Computed values

crystal, case, functional, remark, onset of the O K-edge absorption (where the cross-section reaches 0.25 Mb) [eV], centroid of the O K-edge absorption (over 528 to 548 eV) [eV], peak energy of the O K-edge absorption (1st of 3 peaks) [eV], peak energy of the O K-edge absorption (2nd of 3 peaks) [eV], peak energy of the O K-edge absorption (3rd of 3 peaks) [eV]
amorphous In-Zn oxide (In:Zn = 2:1), "O atom (neighbours In at 2.07 Å (which has 4 O), In at 2.15 Å (6 O), In at 2.24 Å (6 O), In at 2.30 Å (6 O)), defect-free, quenched sample 3, 1 eV broadening, energy scale calibrated to ZnO's measured peak", LAK with a full core hole on r²SCAN geometries, such values missed their lab check; a learned potential made the glass, 531.34, 538.29, 534.0, 538.8, 540.9